Simulation summary

formula	case	functional	remark	Ir 4f7/2 binding energy (referenced to the Fermi level, calibrated to one measured line) [eV]	XPS chemical shift of Ir 4f7/2 from the substrate component [eV]
pristine Ir(111)	surface Ir atom (bonded to 9 Ir, and to Cl and Mo of the adsorbate; 0.1 Å above the adsorbate-free surface's top heavy atom) beside the adsorbed product of the step MoCl5 → MoCl4* + Cl*, at a coverage of 0.98/nm²	RPBE ΔSCF on r²SCAN+rVV10 geometries	its lab check passed, but had no case like this; the product may have lower forms	60.50	-0.31